Relaxed structures from a DFT study of interstitial Be at the B core of the 90° Shockley partial in BAs (F-43m)

They can include metastable forms and reference structures, such as a clean host or a free molecule. Learned potentials proposed many of the starting structures, and made any amorphous part.

The defect in the dipole's cell (As288B288Be, charge +2), relaxed in r2SCAN:
577
Lattice="16.5858 -16.6472 0.0114 18.557 16.6472 -0.0169 0 0 13.5337" pbc="T T T"
As 17.316 -14.202 0.021
B 19.223 -13.481 0.022
As 13.286 -11.45 0.018
As 19.142 -11.413 0.018
B 15.238 -10.744 0.019
B 21.057 -10.689 0.014
As 9.289 -8.681 0.018
As 15.209 -8.665 0.015
As 21.036 -8.637 0.012
B 11.268 -7.983 0.004
B 17.165 -7.969 0.015
B 22.973 -7.951 0.004
As 17.19 -5.895 0.014
As 22.989 -5.906 0.01
B 24.937 -5.258 0.026
B 13.288 -5.204 0.007
B 19.15 -5.201 0.012
B 7.34 -5.082 0.008
As 24.97 -3.207 0.034
As 30.647 -3.228 -0.003
As 13.381 -3.124 0.008
As 19.235 -3.129 0.011
As 7.357 -2.925 0.003
B 3.225 -2.418 0.022
B 15.38 -2.431 0.009
B 21.204 -2.446 0.004
As 15.584 -0.357 0.017
B 17.565 0.348 0.004
B 0.977 0.359 0.027
As 11.982 2.426 0.036
As 17.792 2.421 0.012
As 29.994 2.372 0.017
As 6.409 2.633 0.01
B 25.823 3.015 0.037
B 13.95 3.104 0.019
B 19.784 3.121 0.008
B 31.935 3.122 0.01
B 8.263 3.422 -0.004
As 25.85 5.134 0.017
As 14.05 5.185 0.018
As 19.894 5.199 0.009
As 8.288 5.404 -0.004
B 27.841 5.843 0.006
B 16.005 5.876 0.011
B 21.881 5.887 0.011
B 10.245 5.969 0.009
As 16.047 7.947 0.011
As 10.257 7.996 0.009
As 21.923 7.981 0.007
B 12.196 8.642 0.024
B 17.993 8.651 0.005
B 23.903 8.686 0.011
As 12.189 10.679 0.038
As 17.981 10.725 0.003
As 23.911 10.805 0.002
B 14.11 11.371 -0.001
B 19.922 11.433 0.001
As 19.845 13.51 -0.001
B 15.945 14.176 -0.007
B 26.912 -2.585 0.113
As 2.98 -0.328 0.055
B 11.612 0.289 0.117
As 27.216 -0.589 0.415
Be 9.626 0.667 1.288
As 29.49 -0.56 1.544
As 9.197 2.7 1.65
As 14.403 -14.218 1.71
B 16.327 -13.501 1.713
As 16.233 -11.431 1.709
As 22.016 -11.348 1.716
B 12.258 -10.794 1.709
B 18.166 -10.726 1.711
As 12.246 -8.688 1.704
As 18.138 -8.657 1.707
As 23.92 -8.605 1.706
B 8.3 -7.962 1.709
B 14.22 -7.984 1.709
B 20.077 -7.956 1.708
B 25.874 -7.992 1.711
As 25.878 -5.966 1.715
As 14.248 -5.895 1.71
As 20.1 -5.893 1.705
As 8.319 -5.833 1.701
B 10.326 -5.191 1.688
B 16.227 -5.204 1.708
B 22.049 -5.212 1.705
As 4.287 -3.073 1.702
As 10.418 -3.117 1.674
As 16.315 -3.126 1.71
As 22.118 -3.148 1.702
B 29.706 -2.585 1.698
B 24.07 -2.49 1.718
B 12.439 -2.432 1.717
B 18.298 -2.43 1.702
B 6.268 -2.309 1.701
As 12.704 -0.364 1.738
As 18.489 -0.357 1.69
As 24.241 -0.407 1.685
B 14.671 0.342 1.712
B 20.489 0.343 1.668
B 33.227 0.344 1.681
B 3.99 0.406 1.732
As 14.884 2.414 1.708
As 20.745 2.412 1.691
As 3.617 2.477 1.708
B 28.869 2.979 1.705
B 16.852 3.116 1.701
B 22.781 3.078 1.693
B 5.473 3.255 1.72
B 11.133 3.272 1.699
As 28.828 5.115 1.696
As 16.96 5.188 1.701
As 22.861 5.171 1.698
As 11.199 5.295 1.702
B 24.862 5.837 1.717
B 13.134 5.923 1.706
B 18.926 5.89 1.698
B 7.334 6.028 1.694
As 13.159 7.964 1.711
As 18.971 7.968 1.697
As 24.887 7.961 1.703
B 15.09 8.648 1.702
B 20.935 8.671 1.695
As 15.077 10.705 1.7
As 20.929 10.758 1.691
B 16.999 11.414 1.693
B 22.892 11.481 1.69
As 16.924 13.482 1.685
B 18.834 14.2 1.686
As 18.613 16.29 1.69
B 27.81 -5.319 1.761
As 27.804 -3.293 1.803
As 6.112 -0.203 1.8
As 26.737 2.313 1.777
B 26.196 0.283 1.941
As 9.798 -0.341 3.206
B 9.42 -2.373 3.329
As 32.273 -0.389 3.338
B 23.306 0.306 3.346
B 30.232 0.306 3.315
B 8.286 3.375 3.347
As 17.321 -14.203 3.402
B 19.224 -13.482 3.411
As 13.281 -11.458 3.399
As 19.141 -11.416 3.404
B 15.235 -10.75 3.4
B 21.053 -10.694 3.411
As 9.286 -8.689 3.401
As 15.209 -8.671 3.4
As 21.031 -8.645 3.404
B 11.265 -7.985 3.401
B 17.165 -7.972 3.399
B 22.961 -7.957 3.403
As 11.288 -5.883 3.396
As 17.191 -5.898 3.398
As 22.973 -5.925 3.401
B 24.918 -5.313 3.401
B 13.278 -5.195 3.411
B 19.15 -5.202 3.397
B 7.319 -5.113 3.395
As 24.934 -3.295 3.403
As 30.645 -3.214 3.408
As 13.36 -3.107 3.429
As 19.234 -3.132 3.393
As 7.312 -2.978 3.389
B 3.218 -2.422 3.384
B 15.367 -2.426 3.412
B 21.195 -2.444 3.391
As 15.553 -0.352 3.427
As 21.354 -0.369 3.373
As 2.988 -0.33 3.385
B 17.563 0.348 3.401
B 1 0.36 3.373
B 11.756 0.37 3.403
As 17.794 2.419 3.391
As 23.714 2.365 3.415
As 29.962 2.38 3.377
As 12.001 2.46 3.38
As 6.435 2.596 3.417
B 13.958 3.126 3.391
B 19.788 3.115 3.385
B 31.922 3.111 3.377
As 25.843 5.127 3.435
As 14.057 5.196 3.394
As 19.893 5.194 3.387
As 8.302 5.369 3.37
B 27.839 5.833 3.397
B 16.008 5.882 3.391
B 21.88 5.879 3.387
B 10.244 5.971 3.391
As 16.049 7.949 3.39
As 10.255 7.998 3.398
As 21.919 7.973 3.385
B 12.198 8.636 3.408
B 17.993 8.652 3.388
B 23.896 8.675 3.388
As 12.194 10.668 3.426
As 17.981 10.725 3.383
As 23.897 10.787 3.38
B 14.107 11.379 3.398
B 19.92 11.43 3.38
As 19.843 13.506 3.37
B 15.941 14.176 3.374
B 26.831 -2.594 3.511
B 25.812 3.007 3.478
B 6.921 0.604 3.682
As 26.516 -0.592 3.815
B 8.531 0.571 4.464
As 24.229 -0.563 4.931
B 33.215 0.341 5.036
As 9.169 2.533 4.959
As 18.622 16.288 5.04
As 14.386 -14.224 5.087
B 16.317 -13.51 5.092
As 16.227 -11.438 5.093
As 22.021 -11.369 5.107
B 12.283 -10.765 5.094
B 18.161 -10.733 5.095
As 12.262 -8.677 5.089
As 18.133 -8.664 5.093
As 23.928 -8.627 5.094
B 8.292 -7.976 5.092
B 14.229 -7.978 5.092
B 20.071 -7.963 5.095
B 25.874 -7.986 5.101
As 25.878 -5.955 5.105
As 8.296 -5.855 5.087
As 14.257 -5.895 5.093
As 20.092 -5.906 5.091
B 27.814 -5.309 5.13
B 10.289 -5.163 5.083
B 16.233 -5.203 5.091
B 22.035 -5.235 5.092
As 22.089 -3.187 5.086
As 4.226 -3.122 5.075
As 10.314 -3.055 5.071
As 16.327 -3.127 5.092
B 24.029 -2.577 5.079
B 29.666 -2.511 5.089
B 6.162 -2.368 5.07
B 12.356 -2.373 5.119
B 18.306 -2.427 5.087
As 18.494 -0.353 5.087
As 29.479 -0.417 5.055
As 5.78 -0.281 5.13
B 20.474 0.349 5.071
B 3.829 0.38 5.103
B 14.585 0.362 5.127
As 14.88 2.431 5.088
As 20.728 2.418 5.083
As 3.615 2.468 5.091
B 16.854 3.117 5.081
B 22.748 3.098 5.085
B 28.951 3.082 5.097
B 5.489 3.234 5.107
B 11.114 3.175 5.069
As 11.171 5.234 5.073
As 16.961 5.191 5.083
As 22.847 5.181 5.085
As 28.878 5.168 5.085
B 13.117 5.894 5.087
B 18.926 5.885 5.08
B 24.845 5.855 5.101
B 7.349 5.99 5.076
As 13.149 7.945 5.094
As 18.967 7.961 5.079
As 24.874 7.962 5.086
B 15.087 8.632 5.082
B 20.926 8.654 5.077
As 15.079 10.687 5.079
As 20.91 10.737 5.072
B 16.998 11.412 5.074
B 22.863 11.443 5.07
As 16.928 13.484 5.066
B 18.842 14.198 5.062
As 27.803 -3.277 5.164
As 12.516 -0.283 5.208
As 26.984 2.345 5.167
B 27.53 0.304 5.33
As 8.635 -0.281 6.419
B 9.129 -2.346 6.669
As 21.434 -0.375 6.728
As 32.355 -0.383 6.742
B 23.486 0.308 6.702
B 30.413 0.3 6.714
As 23.752 2.374 6.747
B 8.328 3.254 6.696
As 8.315 5.284 6.743
As 17.312 -14.208 6.786
B 19.22 -13.489 6.787
As 13.286 -11.455 6.786
As 19.141 -11.42 6.787
B 15.237 -10.749 6.786
B 21.057 -10.695 6.789
As 9.285 -8.685 6.786
As 15.21 -8.671 6.783
As 21.038 -8.642 6.787
B 11.263 -7.984 6.775
B 17.164 -7.971 6.783
B 22.975 -7.959 6.786
As 11.286 -5.881 6.761
As 17.193 -5.897 6.781
As 22.991 -5.911 6.787
B 24.938 -5.261 6.796
B 7.259 -5.181 6.775
B 13.276 -5.192 6.777
B 19.151 -5.199 6.78
As 24.971 -3.209 6.803
As 30.648 -3.231 6.763
As 7.183 -3.092 6.761
As 13.36 -3.103 6.776
As 19.24 -3.127 6.777
B 3.206 -2.433 6.778
B 15.371 -2.422 6.776
B 21.207 -2.443 6.772
As 2.938 -0.345 6.792
As 15.578 -0.348 6.78
B 0.956 0.351 6.778
B 6.698 0.403 6.812
B 17.562 0.35 6.768
As 17.788 2.421 6.776
As 29.993 2.37 6.783
As 6.468 2.495 6.774
As 12.066 2.549 6.789
B 25.822 3.014 6.804
B 19.779 3.118 6.774
B 31.934 3.118 6.777
B 14 3.173 6.775
As 25.847 5.132 6.784
As 14.076 5.223 6.78
As 19.887 5.192 6.775
B 27.839 5.84 6.774
B 10.244 5.942 6.766
B 16.019 5.898 6.776
B 21.871 5.874 6.777
As 10.252 7.974 6.771
As 16.054 7.958 6.776
As 21.906 7.959 6.773
B 12.192 8.631 6.789
B 17.995 8.655 6.771
B 23.876 8.65 6.777
As 12.187 10.671 6.804
As 17.978 10.725 6.768
As 23.86 10.745 6.768
B 14.11 11.367 6.765
B 19.916 11.426 6.766
As 19.833 13.501 6.761
B 15.947 14.173 6.758
B 26.913 -2.586 6.881
B 11.623 0.559 7.005
As 27.217 -0.591 7.183
B 9.977 0.546 7.673
As 29.493 -0.563 8.311
As 9.334 2.512 8.309
B 10.29 -5.149 8.422
As 10.312 -3.033 8.359
B 12.4 -2.366 8.448
B 20.491 0.345 8.433
B 33.222 0.34 8.447
B 7.36 5.943 8.441
As 14.4 -14.222 8.476
B 16.322 -13.505 8.477
As 16.231 -11.435 8.475
As 22.027 -11.394 8.469
B 12.258 -10.796 8.476
B 18.163 -10.729 8.474
As 12.245 -8.689 8.469
As 18.137 -8.659 8.473
As 23.935 -8.66 8.469
B 8.293 -7.968 8.479
B 14.22 -7.986 8.472
B 20.075 -7.953 8.472
B 25.876 -8.011 8.475
As 25.877 -5.98 8.481
As 14.25 -5.897 8.467
As 20.101 -5.891 8.471
As 8.294 -5.843 8.464
B 27.809 -5.327 8.528
B 16.228 -5.204 8.47
B 22.048 -5.209 8.472
As 4.227 -3.12 8.478
As 16.323 -3.125 8.465
As 22.119 -3.145 8.469
B 29.707 -2.589 8.465
B 24.071 -2.49 8.485
B 6.175 -2.381 8.476
B 18.303 -2.427 8.464
As 18.494 -0.355 8.451
As 24.241 -0.407 8.451
As 5.875 -0.299 8.513
As 12.737 -0.287 8.5
B 3.872 0.371 8.484
B 14.702 0.363 8.484
As 26.737 2.313 8.545
As 14.895 2.437 8.473
As 20.743 2.413 8.458
As 3.613 2.455 8.465
B 28.868 2.977 8.472
B 16.859 3.123 8.472
B 22.779 3.077 8.461
B 5.495 3.196 8.45
B 11.174 3.296 8.458
As 28.827 5.115 8.464
As 16.963 5.194 8.468
As 22.858 5.168 8.465
As 11.202 5.301 8.47
B 24.86 5.833 8.486
B 13.14 5.927 8.472
B 18.926 5.888 8.467
As 13.16 7.965 8.479
As 18.966 7.963 8.465
As 24.879 7.953 8.471
B 15.092 8.649 8.469
B 20.925 8.658 8.464
As 15.077 10.704 8.468
As 20.909 10.739 8.461
B 16.998 11.412 8.461
B 22.862 11.446 8.461
As 16.922 13.479 8.454
B 18.833 14.195 8.455
As 18.603 16.285 8.453
As 27.804 -3.298 8.57
B 26.196 0.283 8.708
As 9.887 -0.274 9.627
B 22.965 -7.97 10.15
As 11.283 -5.858 10.132
As 13.369 -3.103 10.139
B 9.407 -2.334 10.077
As 21.354 -0.366 10.139
As 32.274 -0.391 10.108
B 23.306 0.307 10.113
B 30.233 0.305 10.083
B 0.97 0.355 10.149
As 29.962 2.378 10.144
As 6.437 2.538 10.15
B 31.921 3.109 10.144
B 8.343 3.183 10.068
As 8.331 5.261 10.122
As 19.833 13.498 10.149
B 15.942 14.174 10.144
As 17.315 -14.206 10.167
B 19.22 -13.485 10.164
As 13.281 -11.459 10.165
As 19.139 -11.419 10.163
B 15.234 -10.752 10.165
B 21.054 -10.701 10.154
As 9.286 -8.684 10.168
As 15.209 -8.672 10.163
As 21.032 -8.65 10.158
B 11.261 -7.972 10.154
B 17.164 -7.973 10.163
As 17.191 -5.898 10.161
As 22.975 -5.933 10.158
B 24.919 -5.316 10.164
B 13.279 -5.19 10.153
B 19.149 -5.2 10.161
B 7.316 -5.107 10.166
As 24.934 -3.298 10.168
As 30.644 -3.216 10.177
As 19.234 -3.13 10.157
As 7.287 -2.963 10.157
B 3.204 -2.432 10.169
B 15.378 -2.424 10.155
B 21.194 -2.441 10.156
As 15.589 -0.351 10.178
As 2.936 -0.344 10.161
B 11.79 0.411 10.185
B 17.585 0.351 10.166
B 6.688 0.484 10.237
As 17.798 2.423 10.161
As 23.714 2.366 10.183
As 12.011 2.485 10.155
B 25.813 3.008 10.246
B 13.968 3.136 10.168
B 19.79 3.118 10.155
As 25.844 5.129 10.203
As 14.061 5.203 10.164
As 19.894 5.195 10.156
B 27.84 5.836 10.165
B 10.248 5.949 10.161
B 16.012 5.885 10.161
B 21.881 5.88 10.156
As 16.049 7.95 10.159
As 10.249 7.982 10.167
As 21.918 7.973 10.155
B 12.194 8.625 10.177
B 17.993 8.651 10.158
B 23.896 8.675 10.159
As 12.191 10.661 10.195
As 17.977 10.722 10.154
As 23.892 10.788 10.152
B 14.105 11.374 10.167
B 19.915 11.424 10.153
B 26.831 -2.596 10.277
As 26.516 -0.593 10.581
B 8.273 0.199 10.623
As 24.229 -0.564 11.697
As 22.016 -11.358 11.845
As 12.261 -8.67 11.847
As 23.929 -8.63 11.835
As 14.257 -5.893 11.847
B 10.312 -5.154 11.828
B 22.034 -5.236 11.849
As 22.088 -3.188 11.848
As 16.326 -3.128 11.85
As 10.404 -3.049 11.796
B 24.028 -2.577 11.844
B 12.423 -2.412 11.839
As 29.479 -0.417 11.823
B 33.215 0.341 11.812
B 20.479 0.35 11.84
As 3.602 2.476 11.847
B 5.479 3.249 11.833
B 18.928 5.887 11.85
B 7.352 5.98 11.808
As 18.97 7.963 11.848
B 20.932 8.661 11.848
As 15.078 10.687 11.849
As 20.919 10.744 11.845
B 16.997 11.411 11.844
B 22.876 11.458 11.845
As 16.927 13.484 11.838
B 18.84 14.198 11.839
As 18.621 16.289 11.824
As 14.387 -14.223 11.856
B 16.317 -13.509 11.859
As 16.227 -11.436 11.859
B 12.283 -10.761 11.856
B 18.162 -10.733 11.858
As 18.133 -8.664 11.856
B 8.299 -7.96 11.861
B 14.229 -7.975 11.852
B 20.071 -7.965 11.852
B 25.873 -7.986 11.864
As 25.877 -5.954 11.87
As 20.091 -5.906 11.853
As 8.318 -5.827 11.851
B 27.813 -5.309 11.896
B 16.233 -5.203 11.851
As 27.802 -3.277 11.93
As 4.247 -3.109 11.861
B 29.665 -2.511 11.856
B 18.306 -2.427 11.85
B 6.193 -2.329 11.869
As 18.501 -0.354 11.857
As 5.734 -0.26 11.885
As 12.61 -0.342 11.89
B 3.794 0.39 11.866
B 14.639 0.357 11.877
As 26.985 2.346 11.934
As 14.881 2.424 11.859
As 20.732 2.42 11.852
As 9.185 2.687 11.881
B 16.855 3.118 11.854
B 22.75 3.101 11.853
B 28.952 3.082 11.864
B 11.141 3.187 11.869
As 16.962 5.19 11.853
As 22.851 5.186 11.853
As 28.879 5.17 11.851
As 11.178 5.251 11.859
B 13.124 5.895 11.861
B 24.85 5.862 11.87
As 13.149 7.947 11.866
As 24.883 7.974 11.855
B 15.088 8.631 11.852
B 27.53 0.305 12.096
As 8.585 0.396 12.63
As 11.297 -5.885 13.525
B 9.554 -2.248 13.526
B 10.101 -0.632 13.524
As 21.435 -0.377 13.497
As 32.353 -0.38 13.514
B 23.486 0.307 13.469
B 30.412 0.302 13.483
B 6.706 0.599 13.489
As 23.754 2.374 13.514
